{"compound": "shorted metal-ferroelectric-metal structure of Pca2_1 ZrO2(001) with Ti-terminated TiN(111) as top and bottom electrodes", "system": "8 cation planes thick, rock-salt TiN strained to fit the film, abrupt single-domain model, polarization counted from cubic fluorite, with 1/2 F added for each outermost cation at its top interface, polarized toward the top interface", "method": "spin-polarized r2SCAN+rVV10 on geometries relaxed without spin", "remark": "not checked against measurements; includes any change in the interface's reconstruction", "energy change from the stoichiometric interface (relative to F2 at 0 K, uncorrected) [eV per F added]": -5.08}
{"compound": "ferroelectric o-phase (Pca21) ZrO2 (001) layer between two grounded W (110) contacts", "system": "8 cation planes thick, bcc W strained to fit the film, abrupt single-domain model, polarization counted from cubic fluorite, with 1/2 F added for each outermost cation at its top interface, polarized away from the top interface", "method": "RPBE on r2SCAN+rVV10 geometries", "remark": "not checked against measurements; includes any change in the interface's reconstruction", "energy change from the stoichiometric interface (relative to F2 at 0 K, uncorrected) [eV per F added]": -3.38}
{"compound": "ferroelectric o-phase (Pca21) ZrO2 (111) layer between two grounded Ru (0001) contacts", "system": "6 cation planes thick, hcp Ru strained to fit the film, abrupt single-domain model, polarization counted from cubic fluorite, with 1/2 F added for each outermost cation at its top interface, polarized away from the top interface", "method": "PBEsol on r2SCAN+rVV10 geometries", "remark": "not checked against measurements; includes any change in the interface's reconstruction", "energy change from the stoichiometric interface (relative to F2 at 0 K, uncorrected) [eV per F added]": -2.99}